Cs₃NbSe₄ (Pnma), 300 K by r²SCAN+rVV10 => single-grain lattice thermal conductivity κ_l (a axis, 100 nm grain) 0.21 W m-1 K-1, lattice thermal conductivity along the b axis within a single 100 nm grain 0.26 W m-1 K-1, κ_L along c in a single 100 nm grain 0.21 W m-1 K-1
Ba₂Zr₃O₈ (C2/m), 300 K by r2SCAN => single-grain lattice thermal conductivity κ_l (a axis, 100 nm grain) 2.4 W m-1 K-1, lattice thermal conductivity along the b axis within a single 100 nm grain 3.2 W m-1 K-1, κ_L along c in a single 100 nm grain 3.6 W m-1 K-1
Y₂ScInS₆ (R3), 600 K by r2SCAN => single-grain lattice thermal conductivity κ_l (a axis, 100 nm grain) 1.1 W m-1 K-1, lattice thermal conductivity along the b axis within a single 100 nm grain 1.1 W m-1 K-1, κ_L along c in a single 100 nm grain 1.1 W m-1 K-1
Na2SiO3 (Cmc21), at 300 K by r2SCAN => single-grain lattice thermal conductivity κ_l (a axis, 100 nm grain) 3.3 W m-1 K-1, lattice thermal conductivity along the b axis within a single 100 nm grain 3.6 W m-1 K-1, κ_L along c in a single 100 nm grain 5.8 W m-1 K-1
La₃Si₂O₈F (C2/c), 300 K by r2SCAN => single-grain lattice thermal conductivity κ_l (a axis, 100 nm grain) 1.7 W m-1 K-1, lattice thermal conductivity along the b axis within a single 100 nm grain 1.7 W m-1 K-1, κ_L along c in a single 100 nm grain 2.0 W m-1 K-1
PbIn₂S₄ (Pnma), 300 K by r2SCAN => single-grain lattice thermal conductivity κ_l (a axis, 100 nm grain) 0.51 W m-1 K-1, lattice thermal conductivity along the b axis within a single 100 nm grain 1.1 W m-1 K-1, κ_L along c in a single 100 nm grain 0.59 W m-1 K-1
Mg₃Ti₂O₇ (Cmc2₁), 600 K by r2SCAN => single-grain lattice thermal conductivity κ_l (a axis, 100 nm grain) 2.3 W m-1 K-1, lattice thermal conductivity along the b axis within a single 100 nm grain 2.7 W m-1 K-1, κ_L along c in a single 100 nm grain 2.4 W m-1 K-1
SrBi₂O₆ (P6₃/mcm), 600 K by r2SCAN => single-grain lattice thermal conductivity κ_l (a axis, 100 nm grain) 2.5 W m-1 K-1, lattice thermal conductivity along the b axis within a single 100 nm grain 2.5 W m-1 K-1, κ_L along c in a single 100 nm grain 1.4 W m-1 K-1
VO2 (C2/c), at 300 K by r²SCAN+U => single-grain lattice thermal conductivity κ_l (a axis, 100 nm grain) 11 W m-1 K-1, lattice thermal conductivity along the b axis within a single 100 nm grain 7.8 W m-1 K-1, κ_L along c in a single 100 nm grain 10 W m-1 K-1
BaLaBiNiO₆ (P1), 300 K by r²SCAN+U => single-grain lattice thermal conductivity κ_l (a axis, 100 nm grain) 1.9 W m-1 K-1, lattice thermal conductivity along the b axis within a single 100 nm grain 1.9 W m-1 K-1, κ_L along c in a single 100 nm grain 2.0 W m-1 K-1
MgNiSiO₄ olivine, 300 K by r²SCAN+U => single-grain lattice thermal conductivity κ_l (a axis, 100 nm grain) 4.1 W m-1 K-1, lattice thermal conductivity along the b axis within a single 100 nm grain 8.5 W m-1 K-1, κ_L along c in a single 100 nm grain 8.7 W m-1 K-1
scheelite-type LiBiF₄, 300 K by r2SCAN => single-grain lattice thermal conductivity κ_l (a axis, 100 nm grain) 1.6 W m-1 K-1, lattice thermal conductivity along the b axis within a single 100 nm grain 1.6 W m-1 K-1, κ_L along c in a single 100 nm grain 1.9 W m-1 K-1
Ge₂P₂S₆ (P2₁/c), 600 K by r2SCAN => single-grain lattice thermal conductivity κ_l (a axis, 100 nm grain) 1.2 W m-1 K-1, lattice thermal conductivity along the b axis within a single 100 nm grain 0.47 W m-1 K-1, κ_L along c in a single 100 nm grain 0.79 W m-1 K-1
Cd2ZnTe3 (Cc), at 300 K by r²SCAN+rVV10 => single-grain lattice thermal conductivity κ_l (a axis, 100 nm grain) 1.9 W m-1 K-1, lattice thermal conductivity along the b axis within a single 100 nm grain 1.8 W m-1 K-1, κ_L along c in a single 100 nm grain 1.8 W m-1 K-1
Er(SeO3)F (P21/c), at 300 K by r2SCAN => single-grain lattice thermal conductivity κ_l (a axis, 100 nm grain) 2.5 W m-1 K-1, lattice thermal conductivity along the b axis within a single 100 nm grain 2.0 W m-1 K-1, κ_L along c in a single 100 nm grain 2.0 W m-1 K-1
LaY₂ScSe₆ (R3), 600 K by r²SCAN+rVV10 => single-grain lattice thermal conductivity κ_l (a axis, 100 nm grain) 0.72 W m-1 K-1, lattice thermal conductivity along the b axis within a single 100 nm grain 0.72 W m-1 K-1, κ_L along c in a single 100 nm grain 0.90 W m-1 K-1